Simulation summary

[optB88-vdW] BiSbSi2Se6 in R3: E_exfol = 19.9 meV/Å^2
[r²SCAN+D4] sulphuric acid in #14: ΔEf = -1.2 eV atom⁻¹ [measured: H2SO4 (phase not stated): formation enthalpy = -1.196 eV/atom (from rhombic sulfur and gaseous elements)]
[DFT (PBE)] SrAu2Al2 in #129: volume per atom = 22 Å³/atom
[DFT (r2SCAN)] Li2NbH7 in #1: volume per atom = 8 Å³/atom